Calculated properties

With HSE, we obtain for rhombohedral La₃Th₃PaO₁₃ (lanthanum thorium protactinium oxide) in R3m, No. 160 a computed band gap of 4.33 eV.
Calculations on trigonal SnSF₂ in P3m1, No. 156 with r2SCAN+rVV10 yield a net magnetic moment of 0.00 μB per atom.
With r²SCAN, we obtain for hexagonal Ti₄PbSiC₂ in P6̄m2, No. 187 a density of 6.59 g/cm³, an energy above competing phases of 65 meV/atom, a cohesive energy of 5.93 eV/atom and a states at Fermi level of 0.39 per eV per atom.
Calculations on the (101̄1) face of trigonal SrMnO₂ (strontium manganese oxide) in P3m1, No. 156 with r2SCAN+U (remark: may be polar) yield a surface energy of 0.79 J/m².
With r²SCAN, we obtain for triclinic Sc₄CS₅ in P1̄, No. 2 a volume of 19.8 Å³ per atom.
With r2SCAN+rVV10, we obtain for WFeBi2 in P-3m1 a formation energy of 0.07 eV per atom.
With r²SCAN, we obtain for tetragonal NiZrWN₄ (nickel zirconium tungsten nitride) in P4₁22, No. 91 a computed least direct gap of 1.44 eV.
With r²SCAN, we obtain for monoclinic CeTiGe₂ (cerium titanium germanide) in P2₁/m, No. 11 a largest atomic moment of 0.93 μB, a magnetisation of 0.01 T and a size of the spin polarisation at Fermi level of 6 %.
Calculations on triclinic Y₂AgCuO₄ (yttrium silver copper oxide) in P1̄, No. 2 with r²SCAN yield a computed band gap of 2.09 eV.
With r2SCANh, we obtain for monoclinic Lu₂MgTaO₅N in P2₁, No. 4 a computed least direct gap of 3.66 eV, a computed band gap with spin-orbit coupling of 3.54 eV, a density of 9.65 g/cm³ and an energy above competing phases of 82 meV/atom.
Calculations on ScF3 in P3121 with DD-r2SCANH yield a computed band gap of 11.60 eV.
With r2SCAN+rVV10, we obtain for trigonal Ag₂PtMoTe₆ (silver platinum molybdenum telluride) in P3, No. 143 a density of 8.18 g/cm³, an energy above competing phases of 47 meV/atom, a cohesive energy of 3.55 eV/atom and a states at Fermi level of 0.26 per eV per atom.